crystal & space group & system & method & remark & result \\
\hline
YSc$_2$Pt$_9$ intermetallic & P4/mmm, #123 & manganese-on-scandium substitution (Mn$_\text{Sc}$), sublattice concentration 1/4 & r²SCAN+rVV10 & - & mean density of states in a window of roughly ±0.4 eV centred on E$_F$ 0.657 states/eV per atom; spin polarization P close to the Fermi level 5.00 %; total spin magnetic moment of the cell 4.915 μ_B; highest spin magnetic moment among all atomic sites 4.250 μ_B \\
La2Pt3Zn2 & P21/m & Ga substituting for Zn, 1 in 8 & PET-OMAD-S (machine-learned potential) & - & ΔE$_{sub}$ -0.5 eV \\
Sn3S5Se & P31m & sheet, 1 layer & HSE06+D3 & - & nearest-neighbor distance averaged over all atoms 2.571 angstrom; thickness excluding van der Waals radii 3.053 angstrom; unit-cell parameter a 6.363 angstrom \\
V$_6$W$_5$Mo intermetallic & Immm, #71 & - & PET-MAD-S 1.6 (machine-learned potential) & - & frequency of the lowest Γ-point optical mode (negative values denote imaginary frequencies) 118.7 cm⁻¹ \\
NbK$_3$O$_2$SeS & Cm, #8 & - & rMS-RPBEl & - & hole conductivity effective mass (directional harmonic mean) 2.789 m0 \\
SrIr2B2 & Fddd & Al substituting for B, 1 in 12 & rev-vdW-DF2 & - & mean density of states in a window of roughly ±0.4 eV centred on E$_F$ 0.208 states/eV per atom \\
(110) chalcopyrite AlGaAs$_2$ surface & - & film 10.0 angstroms in thickness & PBEsol & - & ionization energy 5.1 eV \\
Nb$_5$Mo$_3$ intermetallic & P4/mmm, #123 & - & optPBE-vdW & - & mean density of states in a window of roughly ±0.2 eV centred on E$_F$ 0.808 states/eV per atom \\
SrRuSn$_3$ intermetallic & I4mm, #107 & (100)-oriented surface, film 9.6 angstroms in thickness & r²SCAN+SOC & - & surface formation energy 0.8 J/m^2 \\
TaPtNiCu intermetallic & I$\bar{4}$m2, #119 & (100)-oriented surface, film 7.5 angstroms in thickness & r2SCAN & - & calculated VBM–CBM gap 0.0 eV \\
Mn$_4$CrO$_8$ (manganese chromium oxide) & C2/m, #12 & neutral vacancy on the manganese sublattice (V$_\text{Mn}$) (site 1 of 3), 26 atoms per supercell & r²SCAN+rVV10 & not the ground state & mean density of states in a window of roughly ±0.4 eV centred on E$_F$ 0.086 states/eV per atom; spin polarization P close to the Fermi level 92.40 %; total spin magnetic moment of the cell 29 μ_B; highest spin magnetic moment among all atomic sites 4.148 μ_B \\
NpTe & Fm-3m & Ta substituting for Np, 1 in 16 & PBEsol & - & unit-cell parameter a 6.060 angstrom; average distance from the dopant site to its 6 nearest neighbors 2.960 angstrom; change in cell volume per atom -1.927 % \\
CsNa$_2$Bi intermetallic & P$\bar{3}$m1, #164 & - & PBEsol & without LO-TO splitting & highest-frequency Γ mode without LO–TO splitting 158 cm⁻¹ \\
Fe8Sn & I4/mmm & (001) surface, 7.1 Å film & LDA & - & net magnetic moment μ 2.1 μB/atom \\
NiGaO$_3$ (nickel gallium oxide) & - & (001)-oriented film, ~9 Å slab cut parallel to the {0001} planes of the hexagonal parent structure & SCAN+rVV10 & - & highest spin magnetic moment among all atomic sites 1.564 μ_B \\
Ge15Si & Cm & neutral Ge vacancy (site 13 of 15), 64-atom cell, Ge-rich & PBEsol & doubtful: it relaxed to a cell whose proportions differ from the given one's by over 8% & E$_f$ 2.0 eV \\
TcBr3 & Pmmn & neutral Br vacancy (site 3 of 4), 32-atom cell, Br-rich & HSE06 & doubtful: it includes the strain energy of another functional's geometry & E$_f$ 2.3 eV \\
Sr2SnO4 & P42/ncm & C substituting for O (site 1 of 3), 1 in 16 & WC & - & total spin magnetic moment of the cell 2 μ_B; highest spin magnetic moment among all atomic sites 1.552 μ_B \\
Rb$_2$CdNiF$_6$ (rubidium cadmium nickel fluoride) & Fm$\bar{3}$m, #225 & neutral vacancy on the fluorine sublattice (V$_\text{F}$), 30 atoms per supercell & r2SCAN & not the ground state & total spin magnetic moment of the cell 5 μ_B; highest spin magnetic moment among all atomic sites 1.743 μ_B \\
Li$_2$CuSn$_2$ intermetallic & I4$_1$/amd, #141 & (101)-oriented surface, film 8.6 angstroms in thickness & HSE06 & - & mean density of states in a window of roughly ±0.2 eV centred on E$_F$ 0.267 states/eV per atom \\
Hf$_4$ZrAl intermetallic & P$\bar{6}$, #174 & - & rMS-RPBEl & - & formation energy per atom -0.1 eV atom⁻¹ \\
Cd5S2Se3 & R3m & (11-20) surface, 8.5 Å film & HSE06 & - & nearest-neighbor distance averaged over all atoms 2.545 angstrom; geometric slab thickness excluding atomic radii 6.971 angstrom; shortest interatomic distance d$_{min}$ 2.467 angstrom \\
YbCu$_4$Al$_8$ intermetallic & Immm, #71 & neutral vacancy on the aluminum sublattice (V$_\text{Al}$) (14-fold site), 26 atoms per supercell & HSEsol & - & mean density of states in a window of roughly ±0.4 eV centred on E$_F$ 0.220 states/eV per atom \\
RbTbCdTe$_3$ (rubidium terbium cadmium telluride) & Cmcm, #63 & - & HSE06 & not the ground state & calculated largest gap near E$_F$ 2.028 eV; calculated HOMO-LUMO gap 2.028 eV; highest spin magnetic moment among all atomic sites 6.030 μ_B \\
Cs$_2$ZnSi (cesium zinc silicide) & Cmcm, #63 & - & PBEsol & doubtful & electron band mass 0.40 m0 \\
SrCa$_2$N$_2$ (strontium calcium nitride) & P$\bar{3}$m1, #164 & - & r²SCAN+rVV10 & - & hole conductivity effective mass (directional harmonic mean) 1.450 m0 \\
VNb$_3$As$_4$Te$_4$ & C2, #5 & - & PBEsol & - & formation energy per atom -0.4 eV atom⁻¹ \\
Zn$_3$Mg$_3$Se$_4$Te$_2$ & P3m1, #156 & antimony-on-tellurium substitution (Sb$_\text{Te}$) (site 1 of 2), sublattice concentration 1/6 & LDA & doubtful: the moment doesn't fit the electron count, so bands are partly filled on this k-mesh & total spin magnetic moment of the cell 0.527 μ_B; highest spin magnetic moment among all atomic sites 0.215 μ_B \\
TiVRu intermetallic & I4mm, #107 & hafnium-on-titanium substitution (Hf$_\text{Ti}$), sublattice concentration 1/9 & HSE06 & - & mean density of states in a window of roughly ±0.4 eV centred on E$_F$ 0.359 states/eV per atom \\
Zr$_2$HfS$_3$Te$_3$ & P1, #1 & 2D sheet, 2 ML & rVV10 & - & workfunction 5.2 eV \\
Pd$_2$AuZn$_3$ intermetallic & P4/mmm, #123 & neutral gold-on-palladium antisite (Au$_\text{Pd}$), relative to the pure elements, supercell of 24 atoms & HSE06 & doubtful: it includes the strain energy of another functional's geometry & E$_f$ 1.0 eV \\
In2GeSTe2 & P3m1 & neutral In vacancy (next to 3 S and 3 Te), 24-atom cell & r2SCAN & - & mean outward displacement of first-shell atoms from the defect site 0.192 angstrom; max. displacement of host atoms 0.600 angstrom \\